Si–Si bond rupture in aqueous medium with NH2O⁻ as the etching species (silicon represented by the cluster SiH2(OH)–SiH3), microsolvated by 3 extra waters, 1 mol/L etchant, associative route
functional: ωB97M-V/SMD//B3LYP-D4
remark: this method missed its lab check
relative electronic energy of the product complex (separated reactants set to zero): -163.7 kJ mol⁻¹

the aqueous cleavage of the Ge-Ge bond of Ge(GeH3)(OH)2-GeH3 (a cluster model of germanium) by HF2⁻, 6 further explicit waters, etchant at 1 mol/L, associative path
functional: ωB97M-V/SMD//B3LYP-D4
remark: this method missed its lab check
relative electronic energy of the product complex (separated reactants set to zero): -43.8 kJ mol⁻¹

Ge–O scission by OH⁻(aq) in the Ge(OH)3-OSiH3 cluster representing the oxide of SiGe, microsolvated by 4 extra waters, 1 mol/L etchant, associative route
functional: ωB97M-V/SMD//B3LYP-D4
remark: this method missed its lab check
relative electronic energy of the product complex (separated reactants set to zero): -92.6 kJ mol⁻¹

aqueous reaction Si(NH2)3-NH2 + F⁻ (Si–N cleavage, SiN_x cluster model), 1 extra explicit H2O, 1 M etchant, associative mechanism
functional: ωB97M-V/SMD//B3LYP-D4
remark: this method missed its lab check; with so few waters the separated reactants lie too high, so the etchant seems too reactive
relative electronic energy of the product complex (separated reactants set to zero): -67.6 kJ mol⁻¹

the aqueous cleavage of the Si-O bond of Si(OSi(OH)3)2(OH)-OSi(OH)3 (a cluster model of SiO2) by water (helped by H3PO4), 3 further explicit waters, etchant at 1 mol/L, associative path
functional: ωB97M-V/SMD//B3LYP-D4
remark: this method missed its lab check
relative electronic energy of the product complex (separated reactants set to zero): -44.4 kJ mol⁻¹

aqueous cleavage of the Si-O bond of Si(CH2OH)(OH)2-OSiH3 (a cluster model of a low-k film or a silane's monolayer) by HF with H3O⁺, associative reaction path, 1 M etchant as a preformed complex, 3 added explicit waters
functional: ωB97M-V/SMD//B3LYP-D4
remark: this method missed its lab check
relative electronic energy of the product complex (separated reactants set to zero): -67.0 kJ mol⁻¹

H3PO4-aided water attack on the Si–H bond of Si(OSiH3)(SiH3)2–H in aqueous solution, modelling the native oxide of silicon, microsolvated by 3 extra waters, 1 mol/L etchant, associative route
functional: ωB97M-V/SMD//B3LYP-D4
remark: this method missed its lab check
relative electronic energy of the product complex (separated reactants set to zero): -81.8 kJ mol⁻¹

reaction in water of the H2PO4⁻ anion with the silicon nitride model compound Si(NH2)(OH)2-NH2 to break the Si–N bond, microsolvated by 3 extra waters, 1 mol/L etchant, associative route
functional: ωB97M-V/SMD//B3LYP-D4
remark: this method missed its lab check
relative electronic energy of the product complex (separated reactants set to zero): -152.2 kJ mol⁻¹

Ge-O bond breaking by acid hydrolysis (H3O⁺, aqueous) in the Ge(OGeH3)(OH)2-OGeH3 cluster model of GeO2, microsolvated by 3 extra waters, 1 mol/L etchant, associative route
functional: ωB97M-V/SMD//B3LYP-D4
remark: this method missed its lab check; probably too high, as the hydronium must stay beside the bond
relative electronic energy of the product complex (separated reactants set to zero): -42.2 kJ mol⁻¹